First-principles data

Crystal & Space group & Theory & Result \\
\hline
C11H11BrN2O2 & P21 & r2SCAN+rVV10 & electron DOS mass m$_{de}$ 3.2 m₀; effective density of states in the conduction band at 300 K 1.5e+20 cm^-3; energy offset of the second conduction band from the first 0.00 eV; hole mass 6.9 m₀; density-of-states mass m$_{d}$* for holes 8.3 m₀; effective valence band density of states (300 K) 6e+20 cm^-3 \\
Gd$_{4}$OsBr$_{4}$ & C2/c, no. 15 & r2SCAN+rVV10 & electron DOS mass m$_{de}$ 2.8 m₀; effective density of states in the conduction band at 300 K 1.2e+20 cm^-3; gap to the next-higher conduction band in the same spin channel 0.08 eV; hole mass 1.9 m₀; density-of-states mass m$_{d}$* for holes 4.4 m₀; effective valence band density of states (300 K) 2.3e+20 cm^-3 \\
Li3VO4·8H2O & P1 & r2SCAN+rVV10 & electron DOS mass m$_{de}$ 20 m₀; effective density of states in the conduction band at 300 K 2.2e+21 cm^-3; energy offset of the second conduction band from the first 0.00 eV; hole mass 24 m₀; density-of-states mass m$_{d}$* for holes 18 m₀; effective valence band density of states (300 K) 1.9e+21 cm^-3 \\
monoclinic Na2CeAg2S4 & C2/m, #12 & r²SCAN & electron DOS mass m$_{de}$ 32 m₀; effective density of states in the conduction band at 300 K 4.6e+21 cm^-3; energy offset of the second conduction band from the first 0.00 eV; hole mass 1.5 m₀; density-of-states mass m$_{d}$* for holes 2.7 m₀; effective valence band density of states (300 K) 1.1e+20 cm^-3 \\
Eu$_{2}$CuGe$_{4}$O$_{12}$ & P$\bar{1}$, no. 2 & r²SCAN & electron DOS mass m$_{de}$ 16 m₀; effective density of states in the conduction band at 300 K 1.6e+21 cm^-3; gap to the next-higher conduction band in the same spin channel 0.05 eV; energy separation to the opposite-spin conduction band minimum 1.50 eV; hole mass 4.3 m₀; density-of-states mass m$_{d}$* for holes 4.6 m₀ \\
AgTeO$_{2}$F & P2$_{1}$/m, no. 11 & r2SCAN+rVV10 & electron DOS mass m$_{de}$ 0.66 m₀; effective density of states in the conduction band at 300 K 1.3e+19 cm^-3; energy offset of the second conduction band from the first 2.14 eV; hole mass 4.9 m₀; density-of-states mass m$_{d}$* for holes 7.3 m₀; effective valence band density of states (300 K) 5e+20 cm^-3 \\
monoclinic Cs2Ag3CeF12 & C2, #5 & r²SCAN & electron DOS mass m$_{de}$ 6.9 m₀; effective density of states in the conduction band at 300 K 4.5e+20 cm^-3; gap to the next-higher conduction band in the same spin channel 0.19 eV; hole mass 5.3 m₀; density-of-states mass m$_{d}$* for holes 5.2 m₀; effective valence band density of states (300 K) 3e+20 cm^-3 \\
Co$_{2}$B$_{2}$O$_{5}$ & P$\bar{1}$, no. 2 & r2SCAN+U & electron DOS mass m$_{de}$ 26 m₀; effective density of states in the conduction band at 300 K 3.3e+21 cm^-3; gap to the next-higher conduction band in the same spin channel 0.05 eV; hole mass 11 m₀; density-of-states mass m$_{d}$* for holes 9.4 m₀; effective valence band density of states (300 K) 7.2e+20 cm^-3 \\
Na3TeF & Pm-3m & r²SCAN & electron DOS mass m$_{de}$ 0.27 m₀; effective density of states in the conduction band at 300 K 3.4e+18 cm^-3; energy offset of the second conduction band from the first 1.61 eV; hole mass 0.87 m₀; density-of-states mass m$_{d}$* for holes 3.5 m₀; effective valence band density of states (300 K) 1.7e+20 cm^-3 \\
CoPd$_{3}$O$_{6}$ & Cmmm, no. 65 & r2SCAN+U & electron DOS mass m$_{de}$ 3.1 m₀; effective density of states in the conduction band at 300 K 1.4e+20 cm^-3; gap to the next-higher conduction band in the same spin channel 0.03 eV; hole mass 1.4 m₀; density-of-states mass m$_{d}$* for holes 4.1 m₀; effective valence band density of states (300 K) 2.1e+20 cm^-3 \\
C$_{20}$H$_{10}$CoN$_{12}$ & P$\bar{1}$, no. 2 & r2SCAN+rVV10 & electron DOS mass m$_{de}$ 15 m₀; effective density of states in the conduction band at 300 K 1.4e+21 cm^-3; gap to the next-higher conduction band in the same spin channel 1.40 eV; hole mass 9.7 m₀; density-of-states mass m$_{d}$* for holes 6.1 m₀; effective valence band density of states (300 K) 3.8e+20 cm^-3 \\
TlSn(SO$_{4}$)$_{2}$ & R$\bar{3}$, no. 148 & r²SCAN & electron DOS mass m$_{de}$ 5.9 m₀; effective density of states in the conduction band at 300 K 3.6e+20 cm^-3; gap to the next-higher conduction band in the same spin channel 2.82 eV; hole mass 32 m₀; density-of-states mass m$_{d}$* for holes 23 m₀; effective valence band density of states (300 K) 2.8e+21 cm^-3 \\
Gd$_{3}$GaS$_{6}$ & Cmc2$_{1}$, no. 36 & r²SCAN & electron DOS mass m$_{de}$ 4.1 m₀; effective density of states in the conduction band at 300 K 2e+20 cm^-3; gap to the next-higher conduction band in the same spin channel 0.09 eV; hole mass 1.2 m₀; density-of-states mass m$_{d}$* for holes 2.3 m₀; effective valence band density of states (300 K) 8.6e+19 cm^-3 \\
TiS$_{2}$ & P6$_{3}$mc, no. 186 & r2SCAN+rVV10 & electron DOS mass m$_{de}$ 4.6 m₀; effective density of states in the conduction band at 300 K 2.5e+20 cm^-3; energy offset of the second conduction band from the first 0.00 eV; hole mass 0.26 m₀; density-of-states mass m$_{d}$* for holes 0.75 m₀; effective valence band density of states (300 K) 1.6e+19 cm^-3 \\
Y$_{2}$ZnO$_{4}$ & C2/m, no. 12 & r²SCAN & electron DOS mass m$_{de}$ 0.58 m₀; effective density of states in the conduction band at 300 K 1.1e+19 cm^-3; energy offset of the second conduction band from the first 1.52 eV; hole mass 2.1 m₀; density-of-states mass m$_{d}$* for holes 2.4 m₀; effective valence band density of states (300 K) 9.4e+19 cm^-3 \\
C$_{14}$H$_{14}$BrNO$_{2}$ & Cc, no. 9 & r2SCAN+rVV10 & electron DOS mass m$_{de}$ 7.6 m₀; effective density of states in the conduction band at 300 K 5.2e+20 cm^-3; energy offset of the second conduction band from the first 0.00 eV; hole mass 26 m₀; density-of-states mass m$_{d}$* for holes 16 m₀; effective valence band density of states (300 K) 1.6e+21 cm^-3 \\
Na$_{2}$Bi(CO$_{3}$)(PO$_{4}$) & P2$_{1}$/m, no. 11 & r²SCAN & electron DOS mass m$_{de}$ 2.1 m₀; effective density of states in the conduction band at 300 K 7.6e+19 cm^-3; energy offset of the second conduction band from the first 0.27 eV; hole mass 1.3 m₀; density-of-states mass m$_{d}$* for holes 5.2 m₀; effective valence band density of states (300 K) 3e+20 cm^-3 \\
Ca$_{2}$CdN$_{2}$ & I4/mmm, no. 139 & r²SCAN & electron DOS mass m$_{de}$ 3.9 m₀; effective density of states in the conduction band at 300 K 2e+20 cm^-3; energy offset of the second conduction band from the first 3.02 eV; hole mass 1.0 m₀; density-of-states mass m$_{d}$* for holes 2.0 m₀; effective valence band density of states (300 K) 7.3e+19 cm^-3 \\
CuCo$_{4}$InSe$_{8}$ & F$\bar{4}$3m, no. 216 & r²SCAN & electron DOS mass m$_{de}$ 1.6 m₀; effective density of states in the conduction band at 300 K 5.2e+19 cm^-3; energy offset of the second conduction band from the first 0.12 eV; hole mass 2.3 m₀; density-of-states mass m$_{d}$* for holes 5.1 m₀; effective valence band density of states (300 K) 2.9e+20 cm^-3 \\
CaPdO$_{3}$ & P2$_{1}$/m, no. 11 & r²SCAN & electron DOS mass m$_{de}$ 5.3 m₀; effective density of states in the conduction band at 300 K 3.1e+20 cm^-3; energy offset of the second conduction band from the first 0.01 eV; hole mass 1.7 m₀; density-of-states mass m$_{d}$* for holes 2.4 m₀; effective valence band density of states (300 K) 9.1e+19 cm^-3 \\
Rb$_{2}$Ti$_{3}$O$_{7}$ & P2$_{1}$/m, no. 11 & r²SCAN & electron DOS mass m$_{de}$ 6.6 m₀; effective density of states in the conduction band at 300 K 4.3e+20 cm^-3; energy offset of the second conduction band from the first 0.04 eV; hole mass 9.7 m₀; density-of-states mass m$_{d}$* for holes 14 m₀; effective valence band density of states (300 K) 1.4e+21 cm^-3 \\
La2Zr2O7 & Fd-3m & r²SCAN & electron DOS mass m$_{de}$ 1.3 m₀; effective density of states in the conduction band at 300 K 3.6e+19 cm^-3; energy offset of the second conduction band from the first 0.46 eV; hole mass 1.8 m₀; density-of-states mass m$_{d}$* for holes 6.0 m₀; effective valence band density of states (300 K) 3.7e+20 cm^-3 \\
tetragonal NaSbCl2F4 & P4_2/m, #84 & r²SCAN & electron DOS mass m$_{de}$ 0.95 m₀; effective density of states in the conduction band at 300 K 2.3e+19 cm^-3; energy offset of the second conduction band from the first 0.15 eV; hole mass 6.5 m₀; density-of-states mass m$_{d}$* for holes 11 m₀; effective valence band density of states (300 K) 9.7e+20 cm^-3 \\
Ba2NF & P-3m1 & r²SCAN & electron DOS mass m$_{de}$ 1.5 m₀; effective density of states in the conduction band at 300 K 4.5e+19 cm^-3; energy offset of the second conduction band from the first 1.90 eV; hole mass 3.4 m₀; density-of-states mass m$_{d}$* for holes 6.1 m₀; effective valence band density of states (300 K) 3.8e+20 cm^-3 \\